Calculated properties

CrFSe3Zr (space group P2_1/m) was studied in r2SCAN+rVV10, where its computed difference between the minimum direct gap and the fundamental band gap of the freestanding monolayer equals 0.11 eV, its monolayer ionization potential equals 5.64 eV, its work function difference ΔΦ between the two faces of a free-standing layer equals 0.00 eV, its computed band gap increase from bulk to freestanding monolayer equals 0.21 eV and its net sheet magnetisation of a free-standing layer equals 13.8 μB per nm². Within r2SCAN+D4, arsenic(III) telluride (space group R3c) (orbitals: As Te) is found to have a computed difference between the minimum direct gap and the fundamental band gap of the freestanding monolayer of 0.10 eV, a monolayer ionization potential of 5.32 eV, a work function difference ΔΦ between the two faces of a free-standing layer of 0.38 eV, a computed band gap increase from bulk to freestanding monolayer of 0.67 eV and a net sheet magnetisation of a free-standing layer of 0 μB per nm².